Calculated properties

| Compound | Symmetry | System | Functional | Remark | Result |
|---|---|---|---|---|---|
| bixbyite In2O3 | Ia-3 | F on O's site next to N on O's site, in its lowest form at each charge | HSE06 | the pair may not be bound; the supercell may bias an open shell's anisotropy; its two charges lie on unlike sites or axes; not checked against measurements | defect level E(+2/+1) − Ev, hydrostatic strain with ΔV/V₀ = -1.5% 1.308 eV; defect level E(+2/+1) − Ev, hydrostatic strain with ΔV/V₀ = +1.5% 1.328 eV; CTL (+2/+1) from the valence band edge at +1% strain, [110] uniaxial loading, most favourable orientation 1.333 eV |
| H2* dissociation to 2 H* on Mo(321) pre-covered with 13.5 H atoms/nm² | - | surface cell area 1.11 nm² | RPBE//rev-vdW-DF2 | - | Ea from the adsorbed reactant 0.09 eV; reverse Ea relative to isolated adsorbed products 0.68 eV; transition-state energy relative to the gas-phase reactant 0.14 eV; transition-state energy relative to that on the clean surface, both referenced to the gas phase 0.38 eV |